C17H15NS4 (space group P1, No. 1) / r2SCAN+D3(BJ) / density: 1.469 g/cm³ / mean distance to the closest neighbouring atom: 1.191 Å / length of lattice vector a: 7.045 Å / lattice parameter b: 7.971 Å / cell length c: 8.074 Å / average S-site bond length (first coordination sphere): 1.582 Å
NbCo4Mo5 (space group P4/mmm, No. 123) / DFT (r2SCAN) / density: 9.487 g/cm³ / mean distance to the closest neighbouring atom: 2.625 Å / length of lattice vector a: 3.132 Å / cell length c: 14.43 Å / average distance from the Co site to its 8 nearest neighbors: 2.620 Å